Simulation summary

YWN3 (Cmcm) by B3PW91 -> theoretical largest gap near E_F 2.487 eV, theoretical E_LUMO − E_HOMO 2.487 eV
La₈Au₆LiCu (Fmm2, orthorhombic) by DFT (PBEsol) -> formation energy -0.58 eV per atom
Ta₄Al₃ (P6/mmm, hexagonal) by HSE06 hybrid DFT -> electronic DOS in a window of about ±0.4 eV centered on the Fermi energy 0.589 states/eV per atom
monoclinic disilver carbonate by SevenNet-0 (machine-learned potential) -> G_H 11.01 GPa, polycrystalline Young's modulus (Hill) 30.34 GPa, ν (Hill average) 0.377, longitudinal sound speed in the polycrystalline material 3.147 km s⁻¹, polycrystalline shear wave velocity 1.397 km s⁻¹, Debye temperature from elastic constants 197.0 K
Np₂Pd₂In(100) surface (P4/mbm, tetragonal), 3.8 Å thin film by DFT-LDA (remark: not the ground state) -> theoretical band gap 0.00 eV
Sc₂Se₂Te (Immm, orthorhombic), bismuth incorporated on the tellurium sublattice, 1 out of 9 by DFT-LDA (remark: doubtful: it includes the strain energy of another functional's geometry) -> substitutional energy 1.94 eV
Sr₂IrAuIn₄(010) surface (Amm2, orthorhombic), 4.5 Å thin film by HSE06 hybrid DFT (remark: doubtful: it includes the strain energy of another functional's geometry) -> surface energy per unit area 0.86 J/m²
Cu₂SiSe₄(101) surface (I4̄2m, tetragonal), 9.5 Å thin film by DFT (PBEsol) -> WF 5.42 eV
MnAu₂Ga (Fm3̄m, cubic), neutral manganese antisite on the gold site, 32-atom cell, μ_i = μ_i(pure element) by DFT (PBEsol) -> defect formation enthalpy ΔH_f 0.84 eV
RbH₃O₂ (Cmc2₁, orthorhombic), sodium incorporated on the rubidium sublattice, 1 out of 6 by SOGGA (remark: doubtful: it includes the strain energy of another functional's geometry) -> substitutional energy 0.40 eV
TaWIr₃Co₃ (Amm2, orthorhombic), ruthenium incorporated on the iridium sublattice (site 1 of 2), 1 out of 12 by r2SCAN meta-GGA -> electronic DOS in a window of about ±0.4 eV centered on the Fermi energy 0.662 states/eV per atom
MgSc₂InN (P4/mmm, tetragonal), neutral indium antisite on the scandium site, 30-atom cell, μ_i = μ_i(pure element) by DFT-LDA (remark: doubtful: it includes the strain energy of another functional's geometry) -> defect formation enthalpy ΔH_f 2.91 eV
Ti₂Ru₄PtAl₃ (R3m, rhombohedral), neutral platinum antisite on the ruthenium site (site 2 of 4), 30-atom cell, μ_i = μ_i(pure element) by DFT (PBEsol) -> defect formation enthalpy ΔH_f -0.95 eV
ordered Ta₀.₂₅Nb₀.₇₅Mo (Pmmm, orthorhombic), lead incorporated on the molybdenum sublattice (next to 4 Nb and 4 Ta), 1 out of 16 by HSE06 hybrid DFT -> electronic DOS in a window of about ±0.4 eV centered on the Fermi energy 0.574 states/eV per atom
CsKPdH₂(110) surface (I4mm, tetragonal), 9.0 Å thin film by HSE06 hybrid DFT -> electron affinity (EA) 1.41 eV
Fe₂ZrO₅ (Cmcm, orthorhombic), neutral vacant iron site, calculated in a cell of 48 atoms by r2SCAN meta-GGA -> net spin magnetisation per cell 2 μ_B, largest local spin magnetic moment μ_spin 4.005 μ_B